Formula & Space group & System & Theory & Remark & Result \\
\hline
Hf2Zr2SnS10 & C2/m & sheet, 1 layer & DFT (r2SCAN) & doubtful: it includes the strain energy of another functional's geometry & formation enthalpy -1.5 eV per atom \\
Ti$_{6}$C$_{2}$O & P4$_{2}$/mnm, tetragonal & - & OFR2 & - & D(E) averaged from about 0.4 eV below to about 0.4 eV above E$_{F}$ 0.556 states/eV per atom \\
Mg$_{3}$Cd$_{3}$S$_{2}$Se$_{4}$ & P3m1, trigonal & arsenic incorporated on the sulfur sublattice (AsS) (next to 4 Mg), 1 out of 8 & DFT (PBEsol) & - & substitution energy 3.3 eV \\
Mo$_{3}$S$_{2}$Se$_{4}$ & - & arsenic incorporated on the sulfur sublattice (AsS) (site 2 of 2) in a sheet, 16.7% As substitution & DFT (PBEsol) & doubtful & conduction band minimum below the vacuum level 5.2 eV \\
VPt$_{2}$S$_{3}$Se$_{3}$ & Cm, monoclinic & two-dimensional structure, 2-layer slab & rev-vdW-DF2 & - & D(E) averaged from about 0.2 eV below to about 0.2 eV above E$_{F}$ 0.273 states/eV per atom; spin polarization near E$_{F}$ 72.57 % \\
Ba$_{3}$LaY$_{3}$O$_{9}$ & R3, rhombohedral & - & DFT (r2SCAN) & - & effective mass of electrons 0.48 m_0 \\
Pt$_{3}$Cu$_{4}$ & R3m, rhombohedral & - & hybrid DFT (HSE06) & doubtful: it includes the strain energy of another functional's geometry & formation enthalpy -0.1 eV per atom \\
Sr$_{2}$PtH$_{4}$ & I4/mmm, tetragonal & neutral hydrogen vacancy defect (VH) (12-fold site), pure-element reservoirs, 35-atom supercell & hybrid DFT (HSE06) & doubtful: it includes the strain energy of another functional's geometry & defect formation energy 0.4 eV \\